DFT results

## strontium gallium silicide Sr<sub>4</sub>GaSi<sub>3</sub> (space group #38)
DFT-r2SCAN results
shear elastic modulus: 34 GPa
modulus of elasticity: 80 GPa

## intermetallic ZrMoAl (space group #38)
phonons alone in r2SCAN, at 300 K results
electron mean free path λ at 300 K (r2SCAN, with any SOC correction): 2.2 nm
ρ<sub>ph</sub>(300 K): 113.00 uOhm cm

## NaLa5Te8 (space group I-4)
DFT-PBEsol results
net magnetic moment μ: 0.00 μB/atom

## SrCa2UN4 (space group Fmm2), (101) surface
DFT-r2SCAN results
surface energy per unit area: 0.73 J/m^2